Calculated properties

Q: What does ωB97X-D3(BJ) give for gaseous AcOMe⁻ (doublet, in loosely held pieces, anion of: methyl acetate) (remark: the ion is at best metastable)?
A: The ZPE is 2.172 eV.

Task: estimate the ωB97X-D3(BJ) result for gaseous PH(iPr) (name: hydrido(isopropyl)phosphorus).
Answer: ZPE 2.787 eV

Task: estimate the ωB97X-D3(BJ) result for gaseous ZnEt(NHtBu)⁻ (doublet, anion of: (tert-butylamido)(ethyl)zinc) (remark: the ion is at best metastable).
Answer: ZPE 5.460 eV

Q: What does ωB97X-D3(BJ) give for gaseous HfF3(NH2)⁻ (doublet, anion of: amidotrifluorohafnium)?
A: The ZPE is 0.803 eV, the harmonic frequency of the softest vibrational mode is 76 cm^-1 and the harmonic wavenumber of the highest-frequency mode is 3676 cm^-1.

Task: estimate the ωB97X-D3(BJ) result for gaseous TaF4(OSiMe3)⁻ (doublet, anion of: tetrafluoro(trimethylsiloxo)tantalum).
Answer: ZPE 3.353 eV

Q: What does ωB97X-D3(BJ) give for gaseous AlMe2(OSiH3)⁺ (doublet, cation of: dimethyl(siloxo)aluminium)?
A: The ZPE is 2.715 eV.

Q: What does ωB97X-D3(BJ) give for gaseous GeH(OMe)2⁺ (singlet, cation of: hydridodimethoxogermanium)?
A: The ZPE is 2.533 eV.

Q: What does ωB97X-D3(BJ) give for gaseous SeMeBr⁻ (doublet, anion of: bromo(methyl)selenium)?
A: The ZPE is 1.017 eV, the harmonic frequency of the softest vibrational mode is 99 cm^-1 and the harmonic wavenumber of the highest-frequency mode is 3168 cm^-1.

Task: estimate the ωB97X-D3(BJ) result for gaseous CH2Br2⁻ (doublet, in loosely held pieces, anion of: dibromomethane).
Answer: ZPE 0.630 eV, harmonic frequency of the softest vibrational mode 38 cm^-1 and harmonic wavenumber of the highest-frequency mode 3302 cm^-1

Task: estimate the ωB97X-D3(BJ) result for gaseous SiF3(NEtMe) (name: (ethylmethylamino)trifluorosilane).
Answer: ZPE 3.317 eV

Q: What does ωB97X-D3(BJ) give for gaseous CoBr⁺ (quartet, cation of: cobalt monobromide)?
A: The ZPE is 0.023 eV and the harmonic vibrational frequency is 372 cm^-1.

Task: estimate the ωB97X-D3(BJ) result for gaseous pyrrolidine.
Answer: ZPE 3.560 eV

Task: estimate the ωB97X-D3(BJ) result for gaseous YCl2(NHMe) (name: dichloro(methylamido)yttrium).
Answer: ZPE 1.511 eV

Task: estimate the ωB97X-D3(BJ) result for gaseous GaMe2(tBu)⁻ (doublet, anion of: (tert-butyl)dimethylgallium) (remark: the ion is at best metastable).
Answer: ZPE 5.178 eV

Q: What does ωB97X-D3(BJ) give for gaseous WO2(OH) (name: hydroxodioxotungsten)?
A: The ZPE is 0.517 eV, the harmonic frequency of the softest vibrational mode is 114 cm^-1 and the harmonic wavenumber of the highest-frequency mode is 3932 cm^-1.

Task: estimate the ωB97X-D3(BJ) result for gaseous CH3CO (name: acetyl radical).
Answer: ZPE 1.185 eV, harmonic frequency of the softest vibrational mode 98 cm^-1 and harmonic wavenumber of the highest-frequency mode 3164 cm^-1